Crystal	Space group	Method	Direct absorption onset at α = 1 μm⁻¹ [eV]	Computed absorption threshold measured from the band-gap energy [eV]	Direct absorption onset at α = 10 μm⁻¹ [eV]	Optical absorption coefficient for vertical transitions at a wavelength of 589 nm [per μm]	Theoretical maximum power conversion efficiency of a 0.5 μm thick solar cell from direct absorption [%]
thallium lead tin fluoride Tl2PbSnF6	P1	r2SCAN shifted to the HSE06 gap	4.22	0.40	4.52	0.00	0.0
ordered Sr0.5Ca0.5AgF3	P2_1/c	r2SCAN shifted to the HSE06 gap	4.97	0.81	7.01	0.00	0.0
magnesium titanium oxide Mg2TiO4	Pbam	r2SCAN shifted to the HSE06 gap	4.52	0.28	4.80	0.00	0.0
Cs2KAuO2	P42/mnm	r2SCAN+rVV10 shifted to the HSE06 gap	3.15	0.44	3.47	0.00	3.2
Ba3PbTa2O9	P-3m1	r2SCAN shifted to the HSE06 gap + spin-orbit coupling	3.83	0.31	4.01	0.00	0.3
C6H5AgN2O2S	P2_1/c	r2SCAN+rVV10 shifted to the HSE06 gap	3.59	0.06	3.66	0.00	0.9
palladium fluoride PdF2	P2_1/c	r2SCAN shifted to the HSE06 gap	2.92	0.07	3.09	0.00	5.4
Rb3Ta3O6(BO3)2	P-62m	r2SCAN shifted to the HSE06 gap	4.95	0.80	5.34	0.00	0.0
C13H11NS2	P-1	r2SCAN+rVV10 shifted to the HSE06 gap	3.06	0.10	3.08	0.00	3.8
C20H36Cl2CuN12O8	P-1	r2SCAN+rVV10 shifted to the HSE06 gap	5.03	1.43	5.37	0.00	0.2
TiCs2Cl2F4	C2/m	r2SCAN+rVV10 shifted to the HSE06 gap	4.91	0.06	4.98	0.00	0.0
C17H14Cu2I2NP	P-1	r2SCAN+rVV10 shifted to the HSE06 gap	2.85	0.09	3.66	0.00	5.7